Q: What does r2SCAN+D4 give for trigonal GaTeSiAs (P3m1)?
A: The computed band gap is 0.7 eV.

Task: estimate the DFT (r2SCAN) result for orthorhombic Ta6W5Al(001) (Immm) (13.6-Å-thick slab).
Answer: density of states within about 0.2 eV of the Fermi level 0.703 states/eV per atom

Task: estimate the DFT-PBEsol result for neutral N_i in tetragonal ZrRuAu2 (P4/mmm) (simulation box of 32 atoms).
Answer: density of states within about 0.4 eV of the Fermi level 0.320 states/eV per atom

Task: estimate the HISS result for Ta substituting for Mn in Ge2MnSe4 (R-3m) (1 in 4).
Answer: net spin moment of the cell 12.54 μB and largest spin moment on one atom 4.426 μB

Q: What does DFT-PBEsol give for Ca4Cu3NiSi8 (C2/m)?
A: The density of states within about 0.4 eV of the Fermi level is 0.292 states/eV per atom, the shear modulus (Hill average) is 39.23 GPa, the Young's modulus (Hill average) is 101.0 GPa, the highest zone-centre vibration of the computed cell is 366.3 cm⁻¹, the energy of mixing from CaNiSi2 and CaCuSi2 in the P63/mmc structure is -4.193 meV/atom and the Poisson's ratio (Hill average) is 0.287.

Q: What does DFT (r2SCAN) give for Ta8Nb2MoW (I4/mmm)?
A: The volume is 18 Å³/atom.

Task: estimate the DFT (r2SCAN) result for Pb substituting for Si in SiO2 (P6322) (1 in 12) (remark: doubtful: the cell isn't fully relaxed).
Answer: substitution energy 7.9 eV

Task: estimate the DFT-PBEsol result for neutral V_Ca (next to 6 Ca and 9 Ga) in monoclinic Ca3Ga5 (P21/m) (32-atom simulation cell, Ga-rich chemical potentials).
Answer: defect formation energy 1.0 eV